| Compound | Symmetry | System | Method | Result | measured |
|---|---|---|---|---|---|
| AcOF | R-3m | - | r²SCAN+rVV10 | density 8.26 g/cm³; energy above competing phases -55 meV/atom; cohesive energy 6.70 eV/atom | AcOF (CaF2 type, Fm-3m): density = 8.28 g/cm³ (X-ray density from lattice constants, X-ray diffraction) |
| LiCa9 | No. 166 | - | r2SCAN | formation energy 0.04 eV per atom | - |
| SrNiTeO6 | No. 182 | - | r²SCAN+U | volume 13.2 Å³ per atom | - |
| Na3CrCl5 | No. 65 | - | r²SCAN+U+rVV10 | formation energy -1.75 eV per atom | - |
| KLaTc2O6 | Fm-3m | - | r2SCAN | largest atomic moment 1.42 μB; magnetisation 0.00 T; lead of parallel spins over the best other order -433 meV per magnetic atom | - |
| KBeSb | No. 194 | - | HSE06 | computed least direct gap 1.76 eV | - |
| lithium cobalt vanadate | No. 74 | - | r²SCAN+U+rVV10 | net magnetic moment 0.00 μB per atom | - |
| shcherbinaite (vanadium(V) oxide) | - | element: Li | r2SCAN | mean voltage of filling it with Li 3.20 V; capacity on filling it with Li 142 mAh/g | - |